DFT results

| crystal | symmetry | system | theory | remark | result | measured |
|---|---|---|---|---|---|---|
| Co4Mn3CrS8 | P-4 | - | r²SCANh | - | maximum atomic magnetic moment μ_max 4.24 Bohr magnetons; saturation magnetization 0.25 T; FM stabilisation energy against the most favourable competing order -168 meV per magnetic atom | - |
| YCoSi2 | P63/mmc | (11-24) facet, nonmagnetic calculation | DFT-r2SCAN | - | workfunction 4.0 eV | - |
| CaBiMgTaO6 | P21 | - | DFT-r2SCAN | - | volume 12 Å3/atom | - |
| KLiTlGaF6 | F-43m | - | DFT-r2SCAN | - | ε_elec from r2SCAN 2.58 | - |
| AcSn3 | P63/mmc | (10-10) facet | DFT-r2SCAN | - | workfunction 2.9 eV | - |
| CdBeSe2 | Pna21 | - | DFT-r2SCAN | - | shear modulus G 29 GPa; Young's modulus E 76 GPa | - |
| Hf5CO8 | P-3m1 | - | HSE06 with spin-orbit coupling | - | calculated VBM–CBM gap 2.3 eV | - |
| NaMn5Ir4As | P4/nmm | - | DFT-r2SCAN | - | volume 15 Å3/atom | - |
| CaPd9Hg2 | I4/mmm | - | DFT-r2SCAN | - | volume 16 Å3/atom | - |
| ScAlO3 perovskite | Pnma | interstitial H | SCAN | in a cell of 20 atoms | single-atom hydrogen binding energy in the host -3.57 eV; relaxation volume of one H interstitial 3.3 Å³ | - |
| filled skutterudite BaRu4Sb12 | - | - | DFT-r2SCAN | - | bulk modulus K 100 GPa | - |
| ScOF | P42/m | - | a learned potential, on slabs that it relaxed and DFT didn't | - | mean surface energy γ of the equilibrium morphology (slabs relaxed by ML force field, not by DFT) 0.83 J m-2; relative area of the predominant {hkl} family on the equilibrium crystal shape (ECS), from MLIP-optimized slabs without DFT reoptimization 58 %; flatness of the Wulff polyhedron based on surface slabs relaxed only with a machine-learned force field 1; equilibrium morphology elongation (slabs optimised with an ML potential, not with DFT) 2.13; sphericity Ψ of the Wulff construction from slabs optimized with a machine-learned interatomic potential and not with DFT 0.83 | - |
| AlB2-type tantalum diboride | - | compare: mixture | LDA against the same mixture relaxed again | - | ΔE_LDA vs. competing-phase mixture 29 meV atom⁻¹ | - |
| LaTaC2 | Pnma | - | DFT-r2SCAN | - | bulk modulus K 151 GPa | - |
| Ga5Sb3O12 | Ia-3d | - | DFT-r2SCAN | - | D_calc 6.28 g/cm3; E_hull (compound itself excluded from the hull) 176 meV atom⁻¹; cohesive energy (E_coh) 4.45 eV atom⁻¹ | - |
| ordered In0.75Al0.25As | P-43m | - | DFT-HSE06 | - | calculated direct gap Eg^dir 1.04 eV | - |
| ZrPt6Sn | Fm-3m | (111) facet | DFT-r2SCAN | - | E_surf 1.6 J m-2 | - |
| bismoclite (bismuth oxychloride) | - | - | DFT-r2SCAN | - | shear modulus G 29 GPa; Young's modulus E 72 GPa | - |
| EuThSe2 | R-3m | - | DFT-r2SCAN | - | E_form -2.0 eV atom⁻¹ | - |
| zincblende boron phosphide | F-43m | - | TASK | - | calculated direct–fundamental bandgap difference (TASK) 2.08 eV | - |
| KClF | I4/mmm | - | DFT-r2SCAN | - | net magnetic moment μ 0.0 μ_B/atom | - |
| ZrIrAs | P63mc | - | DFT-r2SCAN | - | shear modulus G 63 GPa; Young's modulus E 168 GPa | - |
| Ti2VFe6AlSi2 | Immm | (010) facet | r²SCAN+rVV10 | - | depth of the valence band maximum below the vacuum level in semilocal DFT 4.54 eV; depth of the conduction band minimum below the vacuum level in semilocal DFT 3.93 eV | - |
| 2H-niobium disulfide | - | (0001) facet | RPBE | - | RPBE ΔE_ads(*H) -0.05 eV | - |
| W7Zn | C2/m | - | DFT-r2SCAN | - | volume 16 Å3/atom | - |
| YbCl2 | P42/mnm | - | DFT-HSE06 | - | E_form -2.5 eV atom⁻¹ | YbCl2 (Pbca): formation enthalpy = -800 kJ/mol, or -2.764 eV/atom (298 K) |
| Ba11Sb4Te5 | Cc | - | r²SCAN+rVV10 | - | volume 42 Å3/atom | - |
| CsCuZn12Al2 | P-62m | - | r²SCAN+rVV10 | - | E_form 0.0 eV atom⁻¹ | - |
| MgTi3Zn2Ga10 | P4/mmm | (101) surface | RPBE | - | RPBE ΔE_ads(*H) -0.02 eV | - |
| Si4BC4P | R3m | (11-20) facet | DFT-r2SCAN | - | E_surf 2.7 J m-2 | - |
| Y2Pd2O7 | Fd-3m | - | DFT-HSE06 | - | calculated VBM–CBM gap 2.7 eV | - |
| ordered GeSe0.5S0.5 | P21/m | - | optB86b-vdW | - | E_form -0.3 eV atom⁻¹ | - |